DFT results

PbSrRb₂F₆ (P2₁/c, No. 14), element: F, temperature: 800, vacancies: 0 / PET-MAD corrected by r²SCAN+U, by classical dynamics (remark: an upper limit) / log₁₀ F tracer diffusivity (or upper bound) in the defect-free crystal at 800 K from MD with a DFT-corrected potential -7.18 cm²/s / log σ_ion (or upper bound) for F in the ideal lattice at T = 800 K -2.51 log₁₀ of S/cm